Calculations on an As_Se center (site 1 of 2) in trigonal InGa₃Se₂S₂ in No. 156 (on 1 of 8 sublattice sites) with vdW-DF (remark: doubtful: the moment doesn't fit the electron count, so bands are partly filled on this k-mesh) yield a cell spin magnetic moment of 0.551 Bohr magnetons and a largest on-site spin moment of 0.100 Bohr magnetons.

With RPBE, we obtain for Sn substituting for As (site 1 of 2) in Na2LiGaAs2 in Cmce (1 in 8) (remark: doubtful: the moment doesn't fit the electron count, so bands are partly filled on this k-mesh) a cell spin magnetic moment of 0.832 Bohr magnetons and a largest on-site spin moment of 0.247 Bohr magnetons.